Computed values

| compound | symmetry | case | method | result |
|---|---|---|---|---|
| FeB3 | No. 12 | - | r²SCAN+DMFT at 600 K with a fixed double counting, paramagnetic | paramagnetic DMFT band gap 0.0 eV; highest DMFT-calculated instantaneous local moment along the quantization axis 1.83 μ_B; largest long-lived local moment along one axis in paramagnetic DMFT 0.55 μ_B |
| AgPd3Ni2 | No. 123 | double counting: fixed, kelvin: 600 | PBEsol+DMFT at 600 K with a fixed double counting, paramagnetic | paramagnetic DMFT band gap 0.0 eV; DMFT mass enhancement 1/Z 2.20; Sommerfeld constant per formula unit calculated within DMFT 66.9 mJ/(mol K²); largest long-lived local moment along one axis in paramagnetic DMFT 0.70 μ_B; highest DMFT-calculated instantaneous local moment along the quantization axis 1.07 μ_B |